Simulation summary

AuFrI$_2$Cl (I4/mmm), (100) facet, 8.1 Å thick / hybrid DFT (HSE06) / surface energy: 0.08 J/m2
WTi$_5$Ge$_2$Si$_2$ (Cmmm), (100) facet, 3.5 Å thick / r2SCAN+SOC / surface energy: 1.83 J/m2
InTi$_5$ (Amm2), (010) facet, 8.8 Å thick / DFT (PBEsol) / surface energy: 1.83 J/m2
Ti$_2$CO (I4$_1$/amd), (110) facet, 9.0 Å thick / hybrid DFT (HSE06) (remark: doubtful: it includes the strain energy of another functional's geometry) / surface energy: 2.78 J/m2
GaInAgLa (F$\bar{4}$3m), (110) facet, 10.0 Å thick / MACE-MPA-0 (machine-learned potential) / surface energy: 0.64 J/m2
LaBaNO (Pca2$_1$), (100) facet, 11.1 Å thick / MS1 (remark: doubtful: it includes the strain energy of another functional's geometry) / surface energy: 0.59 J/m2
ZrSbSe (Immm), (100) facet, 7.5 Å thick / DFT (PBEsol) / surface energy: 1.20 J/m2
CdMgTe$_2$ (C2/m), (010) facet, 6.3 Å thick / PET-MAD-S 1.6 (machine-learned potential) / surface energy: 0.58 J/m2